Calculated properties

## Zn5Pd2 [P4/mbm]
HSE06 results
theoretical E_g: 0.0 eV

## Bi2CsF7 [Cmmm]
HISS results
theoretical E_g: 5.4 eV

## CuGe2As3 [Imm2], (100)-oriented surface, 5.9 Å slab
HSE06 results
theoretical E_g: 0.0 eV

## Ag2ClBr [Fmm2]
N12-SX results
theoretical E_g: 2.5 eV